Calculated properties

ordered SnTe0.25S1.75 (P3m1, no. 156)
functional: GW (G0W0 from r²SCAN)
computed lowest direct bandgap: 1.738 eV

PdNi4 (C2/m, no. 12)
functional: SevenNet-l3i5 (machine-learned potential)
VRH shear modulus G: 59.77 GPa
isotropic Young's modulus in the Voigt–Reuss–Hill (VRH) scheme: 162.3 GPa
Poisson's ratio from the Hill-averaged bulk and shear moduli: 0.358
longitudinal sound speed in the polycrystalline material: 5.323 km/s
aggregate shear-wave velocity VS: 2.504 km/s
Debye temperature derived from elastic moduli: 367.6 K